Computed values

crystal & symmetry & method & result \\
\hline
Sm₃Ru₄Ge₁₃ & Pm3̄n, no. 223 & r²SCAN & closest Ru–Ge contact distance 2.48 angstrom; d_NN(Ge–Ge) 2.65 angstrom; closest Sm–Ru contact distance 3.20 angstrom \\
BaCo₂(PO₄)₂ & R3̄, no. 148 & r²SCAN+U & closest P–O contact distance 1.51 angstrom; closest Co–O contact distance 2.08 angstrom; closest Ba–O contact distance 2.88 angstrom \\
BiAuOS & C2/m & r²SCAN & closest Bi–O contact distance 2.26 angstrom; closest Au–S contact distance 2.38 angstrom \\
Ba₆RhPd₃ & P2₁/c, no. 14 & r²SCAN & closest Ba–Rh contact distance 2.99 angstrom; closest Ba–Pd contact distance 3.11 angstrom \\
Tl2H2S & C2/m & r²SCAN+rVV10 & d_NN(H–H) 0.75 angstrom; closest Tl–S contact distance 2.88 angstrom \\
Fe2Ni2Ir & C2/m & r²SCAN & closest Fe–Ni contact distance 2.51 angstrom; closest Fe–Ir contact distance 2.55 angstrom \\
ThRuH6 & R-3m & r²SCAN & closest Ru–H contact distance 1.67 angstrom; closest Th–H contact distance 2.48 angstrom \\
Zr₈C₃ON₄ & R3̄m, no. 166 & r²SCAN & closest Zr–N contact distance 2.26 angstrom; closest Zr–C contact distance 2.30 angstrom; closest Zr–O contact distance 2.37 angstrom \\